Computed values

r2SCAN meta-GGA run on Heusler ScNi2In finished: ΔEf = -0.45 eV atom⁻¹
r²SCAN+rVV10 run on HgPb2Sb2 (R-3m) finished: ΔEf = 0.07 eV atom⁻¹
r²SCAN+U run on La3SmCr4O12 (Pm) finished: ΔEf = -3.19 eV atom⁻¹
r2SCAN meta-GGA run on BaPdPtSb2 (I4/mmm) finished: ΔEf = -0.88 eV atom⁻¹
r2SCAN meta-GGA run on Cd3BeS4 (P-43m) finished: ΔEf = -0.86 eV atom⁻¹
r²SCANh run on FeIrO4 (I4_1md) finished: ΔEf = -1.20 eV atom⁻¹
r2SCAN meta-GGA run on Y3As2Te (C2/m) finished: ΔEf = -1.78 eV atom⁻¹
r²SCAN+D4 run on LuSbS3 (P2_1/m) finished: ΔEf = -1.28 eV atom⁻¹
HSE06 hybrid DFT run on Sc3MoO6 (R-3) finished: ΔEf = -3.19 eV atom⁻¹
r2SCAN meta-GGA run on YPdAg2 (I4/mmm) finished: ΔEf = -0.48 eV atom⁻¹
r²SCAN+rVV10 run on Ti2ReHg (Fm-3m) finished: ΔEf = -0.17 eV atom⁻¹
r2SCAN meta-GGA run on Ca2AuN (Cmcm) finished: ΔEf = -0.93 eV atom⁻¹
HSEsol run on LaLuO3 (lanthanum lutetium oxide) (Pnma) finished: ΔEf = -3.69 eV atom⁻¹
r2SCAN meta-GGA run on Pt2ZrIn (Fm-3m) finished: ΔEf = -0.91 eV atom⁻¹
r2SCAN meta-GGA run on CaLaN4 (C2) finished: ΔEf = -0.82 eV atom⁻¹
r2SCAN meta-GGA run on LiVO3 (P21/c) finished: ΔEf = -2.53 eV atom⁻¹
r2SCAN meta-GGA run on ullmannite-type PdSbS (P213) finished: ΔEf = -0.45 eV atom⁻¹
HSE06 hybrid DFT run on BaAl4O7 (C2/c) finished: ΔEf = -3.17 eV atom⁻¹
r2SCAN meta-GGA run on Ag2ZnSnSeS3 (Cm) finished: ΔEf = -0.46 eV atom⁻¹
r2SCAN meta-GGA run on NiUSe3 (Pnma) finished: ΔEf = -1.04 eV atom⁻¹
HSE06 hybrid DFT run on Ag4HgGe2S7 (Cc) finished: ΔEf = -0.32 eV atom⁻¹
HSE06 hybrid DFT run on AlThSbO6 (P312) finished: ΔEf = -2.76 eV atom⁻¹
r²SCANh run on chalcopyrite MgSnAs2 finished: ΔEf = -0.43 eV atom⁻¹
r2SCAN meta-GGA run on SrPrCoO4 (I4mm) finished: ΔEf = -2.68 eV atom⁻¹